At the DFT-PBEsol level, Ti4ZnAlN2 (space group P-6m2) shows an elastic constant C33 of 278.2 GPa, an elastic constant C44 of 116.0 GPa, a ν (Hill average) of 0.213, a longitudinal sound velocity v_l (polycrystalline) of 7.847 km/s, a polycrystalline transverse sound velocity of 4.741 km/s and an elastic Debye temperature θ_D of 667.1 K. At the DFT-r2SCAN level, HfGeS (space group P4/nmm) shows a c-axis resistivity–mean free path product of 196.2 10⁻¹⁶ Ω m². At the DFT-r2SCAN level, Mg2AlSn (space group I4/mmm) shows a heat of formation of -0.03 eV atom⁻¹. According to DFT-r2SCAN, Sc2Ni2Pb (space group Immm) has a ρ_calc of 7.811 g/cm³, a mean nearest-neighbor separation of 2.554 angstrom, an a-axis lattice constant of 4.235 angstrom, a unit-cell edge length b of 5.521 angstrom, a cell parameter along the c axis of 7.537 angstrom and an average Pb-site bond length (4 nearest neighbors) of 2.663 angstrom. At the DFT-r2SCAN level, Zn5HgO6 (space group C2/m) shows a volume of 10.5 A^3/atom. According to DFT-PBEsol, Mg3GeSe4 (space group I-42m) (remark: without LO-TO splitting) has a highest Γ-point phonon frequency of 280 1/cm. At the TM level, CsAg2YCl6 (space group R-3) shows a volume of 32.0 A^3/atom. According to PET-OMat-S (machine-learned potential), ZnYSn2 (space group I4/mmm) has a bulk modulus B of 60 GPa.